r2SCAN+rVV10//rev-vdW-DF2 predicts that the reaction Al(N(CH3)2)3I* → Al(N(CH3)2)3* + I* on Al/Cu-terminated θ-CuAl2(101) (remark: this method puts whole depositions too far uphill) has a ΔE of reaction with adsorbates at infinite separation of -0.49 eV. r2SCAN on r2SCAN+rVV10 geometries predicts that the reaction Si-O + HCl → Si-Cl + H-O of one molecule with one Si-O bond in amorphous Zn2SiO4 (at one 1.65 Å bond picked as typical, with the attacked Si bonded to 4 O, and the leaving O to 1 Si and 2 Zn at angles of 117° and 134° to the bond) (remark: the same calculation in r2SCAN+rVV10 missed its lab check on reaction energies; a learned potential made the glass; other bonds change too; the search is unsure in glasses with a metal; the molecule splits at another bond first; the attacked bond doesn't fully break) has a ΔEr with respect to the isolated gas molecule and the empty glass host (exothermic if < 0) of 2.62 eV. r2SCAN+rVV10//rev-vdW-DF2 gives the elementary step CH3OH* → CH3* + OH* over Ir(211) in the presence of 1.8 preadsorbed CH2CHCH2 species per nm² (in-plane cell area 1.09 nm²) (remark: not checked against measurements) a ΔE of reaction with adsorbates at infinite separation of -1.27 eV. rev-vdW-DF2 predicts that the reaction Mo(cyclo[CCHCHCHCH])* → Mo* + cyclo[CCHCHCHCH]* on Si-terminated Mo5Si3(110) (remark: this method puts whole depositions too far uphill) has a ΔE of reaction with adsorbates at infinite separation of 1.70 eV. RPBE//r2SCAN+rVV10 gives the reaction AsH2* + H* → AsH* + H2(g) (elimination from an adsorbed fragment; the group's H leaves with the other site's H) at the two atoms of one dimer (Ge-AsH2 and Ge-H) on H-terminated Ge(001)-(2×1) except at the reaction site (A = 2.56 nm² per surface cell) (remark: not checked against measurements; the path's product lies well above the lowest) an E_rxn to fully separated products of 1.43 eV, a reaction energy to the adsorbed products, before desorption of 1.45 eV and a ΔE_des of the gaseous product of -0.02 eV. r2SCAN+rVV10//rev-vdW-DF2 predicts that H2* dissociation to 2 H* on Ru(0001) pre-covered with 6.9 Cl atoms/nm² (in-plane cell area 1.02 nm²) (remark: not checked against measurements) has a ΔE of reaction with adsorbates at infinite separation of -0.74 eV. rev-vdW-DF2 predicts that the reaction cyclo[CH(SiI3)CHCHCHCH]* → (Cp)* + SiI3* on Si/Ti-terminated C54-TiSi2(131) (axes a < b < c) (remark: not checked against measurements) has a ΔE of reaction with adsorbates at infinite separation of -2.49 eV. r2SCAN+rVV10//rev-vdW-DF2 gives CCHCHCCHC* → CHCCHCHC* + C* on a mixed Mo/Si-terminated (110) surface of tetragonal-phase MoSi2 (remark: not checked against measurements) a ΔE of reaction with adsorbates at infinite separation of -0.01 eV. RPBE//r2SCAN+rVV10 gives the etch step (*Si)(*SiH)SiBr2 + Br(g) → Si-Br-Si, with the radical bridging the two atoms whose bond has parted (Br• breaking the Si-Si chain bond; once the site has reacted with 1 HBr) on mono-H-terminated Si(110), one H per top-layer Si (surface area of 1.25 nm² per cell) (remark: not checked against measurements; other bonds change too; without the halogen atom's spin-orbit coupling) a reaction energy ΔEr from the isolated reactants to the product of -1.40 eV. rev-vdW-DF2//r2SCAN+rVV10 gives the reaction O-H* + O-Sn(OH)3* → (O)2Sn(OH)2* + H2O (condensation; following O-H* + SnCl4 → O-SnCl3* + HCl and then O-SnCl3* + H2O → O-SnCl2(OH)* + HCl and then O-SnCl2(OH)* + H2O → O-SnCl(OH)2* + HCl and then O-SnCl(OH)2* + H2O → O-Sn(OH)3* + HCl; the grafted Sn is bonded to one O and two OH of the surface) on (0001) surface of α-Al2O3, hydroxylated with 15.3 bridging OH per nm² (in-plane supercell area of 1.37 nm²) (remark: not checked against measurements) an energy of the separated products relative to the initial state of 1.37 eV, a ΔE (reaction, separated products, best site found) of 1.09 eV, a reaction energy to the adsorbed products, before desorption of 0.37 eV and an energy required to desorb the gaseous product of 1.00 eV. r2SCAN+rVV10//rev-vdW-DF2 gives the reaction SiH4* → SiH3* + H* on Si-terminated CoSi2(111) precovered with 2.7 Me-amd per nm² (1.49 nm² cell, Me-amd: N,N'-dimethylacetamidinate) (remark: not checked against measurements; the layer rearranges into a lower form than its reference; the layer has a lower arrangement that the search missed) a ΔE of reaction with adsorbates at infinite separation of -1.13 eV. RPBE//rev-vdW-DF2 predicts that the reaction Al(N(CH3)2)2(acac)* → Al(N(CH3)2)(acac)* + N(CH3)2* on Al/Cu-terminated η2-CuAl(001) (axes b < c < a) (acac: acetylacetonate) (remark: this method puts whole depositions too far uphill) has a ΔE of reaction with adsorbates at infinite separation of -0.13 eV. r2SCAN+rVV10//rev-vdW-DF2 gives the elementary step *ScI2 → *ScI + *I over Sc/Si-terminated ScSi(010) (lattice parameters ordered c < a < b) (remark: this method puts whole depositions too far uphill) a ΔE of reaction with adsorbates at infinite separation of 0.66 eV. optB88-vdW//rev-vdW-DF2 gives *Al(CH3)F2 → *AlF2 + *CH3 on the Al-terminated (10-11) facet of Ni2Al3 (remark: this method puts whole depositions too far uphill) a ΔE of reaction with adsorbates at infinite separation of 0.42 eV. optB88-vdW//rev-vdW-DF2 gives the reaction H2O* + I* → HI* + OH* on Si/Ti-terminated Ti5Si3(0001) (remark: not checked against measurements; the program warned about an electronic state) a ΔE of reaction with adsorbates at infinite separation of 0.62 eV. optB88-vdW//rev-vdW-DF2 predicts that transfer of PF3 from adsorbed Rh(PF3) to the Rh(100) surface, leaving a Rh adatom (remark: this method puts whole depositions too far uphill; a ligand is bound by another atom than usual) has a ΔE of reaction with adsorbates at infinite separation of -0.16 eV.